According to r2SCAN on r2SCAN+rVV10 geometries, a surface O atom (bonded to 3 Hf, and to Mo of the adsorbate; 0.4 Å below the adsorbate-free surface's top heavy atom) beside reacted MoF6 (split into F5Mo (on Hf and O) and F (on Hf)) on clean m-HfO2(-111) (adsorbed at a surface density of 0.76 × 10¹⁴ per cm²) (remark: other products may be lower) has a Bader charge of O (ground state) of -1.28 e and a Bader charge of O (with the core hole, counting its charge) of -0.82 e.
According to r2SCAN on r2SCAN+rVV10 geometries, an O atom (in a molecule with no bond to the surface; bonded to H and C; donating an H bond to O) of intact adsorbed CF3COOH on amorphous SiO2 with a surface Si-CH3 density of 4.1 nm⁻² (adsorbed at a surface density of 0.69 × 10¹⁴ per cm²) (remark: one small patch, and a learned potential made the glass) has a Bader charge of O (ground state) of -1.21 e, a Bader charge of O (with the core hole, counting its charge) of -0.72 e and an adsorbate's gain of Bader electrons with the core hole (which overstates the charge transfer) of 0.10.